h-BN (space group P63/mmc, No. 194), oxygen atom occupying a nitrogen lattice site (O_N), at the measured lattice, charge +1 | r2SCAN | 3-atom average of the B net atomic charge (Bader) at 1.5 Å from the defect center: 2.24 e | 6-atom average of the N net atomic charge (Bader) at 2.5 Å from the defect center: -2.22 e | 3-atom average of the B net atomic charge (Bader) at 2.9 Å from the defect center: 2.23 e | 2-atom average of the B net atomic charge (Bader) at 3.3 Å from the defect center: 2.22 e | q_Bader(N) for one atom 3.6 Å from the defect center: -2.22 e
loss of H⁻ from CH2(SiH3)2 on gas-phase electron attachment to leave neutral SiH3CH2SiH2, parent molecule: 1,3-disilapropane | B2GP-PLYP-D3(BJ)//ωB97X-D3(BJ) (remark: not checked against measurements) | thermodynamic threshold energy at 0 K: 3.30 eV
4H-SiC, sulfur–oxygen complex (S_C–O_i), 4H polytype, charge 0, Cs symmetry | HSE06 at r2SCAN's lattice (remark: the structure may be metastable in r2SCAN) | interatomic distance d_O–Si from the defect O, averaged over 3 adjacent Si atoms: 1.743 Å
aqueous-phase Si–O bond scission by HF + H3O⁺ in the SiO2 model cluster SiF3-OSi(OH)2F, 3 further explicit waters, etchant at 1 mol/L, its parts already together, associative path | ωB97M-V/SMD//B3LYP-D4 (remark: this method missed its lab check) | Gibbs free energy change from the separated reactants to the product complex at 25 °C: 29.9 kJ/mol
N dopant at the O site of amorphous In-Zn-O with cation ratio In:Zn = 1:1, at an O site originally bonded to Zn at 1.86 Å, Zn at 1.88 Å, In at 2.07 Å | HSE06 (remark: a learned potential made the glass; not checked against measurements, and a related check on crystals missed; a single hole may be bound too weakly; one site in one model) | E_CBM - E(+/0): 0.81 eV | E_CBM - E(0/-): 0.15 eV | E(+/0) - E_VBM: 1.07 eV | E(0/-) - E_VBM: 1.74 eV
gas-phase dissociative ionization e⁻ + (SiMe2O)3 → C6H17O3Si3 (SMILES [CH2][Si]1(C)O[Si](C)(C)O[Si](C)(C)O1) + H⁺ + 2 e⁻, parent molecule: hexamethylcyclotrisiloxane | ωB97M-V//ωB97X-D3(BJ) (remark: not checked against measurements) | thermodynamic threshold energy at 0 K: 17.80 eV
hydroxylated β-Ga2O3(010), with 5.8 terminal OH and 5.8 bridging OH per nm², surface Ga atom (bonded to 5 O; 1.9 Å below the surface's top heavy atom; one of 4 alike) | HSE06 ΔSCF on r2SCAN+rVV10 geometries (remark: its lab check passed, but had no case like this) | Ga 2p3/2 chemical shift referenced to the substrate's own Ga 2p3/2 line: 0.10 eV
pristine Cu(111) against a methylated amorphous SiO2 model of SiOCH bearing 2.8 Si-CH3 and 1.4 OH groups per nm², initial uptake of RuO4 after the inhibitor benzenethiol (100 Pa; a full layer wherever it stays), precursor at 10 Pa | transition-state theory on r2SCAN+rVV10 (no better than guessing on published processes) (remark: this method missed its lab check on sticking probabilities; first steps on ideal surfaces, not a film's selectivity; one patch of a glass that a learned potential made; the slab may have a lower form; this approach missed its lab check on selectivity; uptake on SiOCH may be too low) | log10 of the ratio of the uptake rate on Cu(111) to that on SiOCH at 150 °C: 7.7 | log10 of the ratio of the uptake rate on Cu(111) to that on SiOCH at 250 °C: 6.3 | log10 of the ratio of the uptake rate on Cu(111) to that on SiOCH at 350 °C: 5.3
reaction Si(SiH3)2F-SiH3 + H2O (Si-Si cleavage, aqueous, Si cluster model), 3 further explicit waters, in pure water, associative path | DLPNO-CCSD(T)/CBS//B3LYP-D4 plus ωB97M-V/SMD solvation (remark: this method missed its lab check; in ωB97M-V/SMD it lies below a neighboring minimum, so is no barrier from that side) | Gibbs free energy of the first transition state (Si-O bond formation and 2 H transfers) relative to the separated reactants at 25 °C: 93.0 kJ/mol
tetragonal BaTiO3 (space group P4mm), interstitial Na | DD-RSH-CAM (remark: the perfect host is probably unstable at 0 K; a lower state may be missing; this method missed its lab check) | highest stable charge state: 1 e | lowest stable charge state: 0.00 e
GaAs, cadmium atom occupying a gallium lattice site (Cd_Ga), in the growth that favours it most, with chemical potentials relative to the elements of -0.23 eV for Cd and -0.8 eV for Ga | r2SCAN with HSE06 band edges + a hydrogenic model with r2SCAN's band mass (remark: not checked against measurements) | formation energy E_f of the defect with charge 0 for a Fermi level at the top of the valence band: 0.98 eV
bare Pt(111), reaction HfCp2Me2 → C12H15Hf* + H* (by C-H scission; HfCp2Me2 = bis(cyclopentadienyl)dimethylhafnium), 1.07 nm² cell | RPBE//r2SCAN+rVV10 (remark: r2SCAN+rVV10 missed its lab check on barriers; a lower, reacted state exists; its electronic state is in doubt) | activation energy Ea referenced to the adsorbed state: 0.51 eV